Formula; Symmetry; Method; a-axis lattice thermal conductivity at 300 K (r2SCAN, phonon BTE) [W m-1 K-1]; r2SCAN lattice thermal conductivity κ_L in the b direction at 300 K from the phonon Boltzmann equation [W m-1 K-1]; Phonon thermal conductivity along the c axis at 300 K from r2SCAN Boltzmann transport calculations [W m-1 K-1]; Phonon mean-free-path at a normalised accumulated thermal conductivity of 0.5 at 300 K (Peierls–Boltzmann equation, r²SCAN) [nm]; Tr(κ_L)/3 of the isotopically pure material at 300 K (BTE, r2SCAN functional) [W m-1 K-1]; Γ_4ph/Γ_total of heat-carrying phonons at 300 K (r2SCAN, BTE) [%]
rhombohedral ordered MgTe0.5Se0.5; R3m, No. 160; r2SCAN+rVV10; 13.10; 13.10; 10.39; 83.0; 12.92; 15.9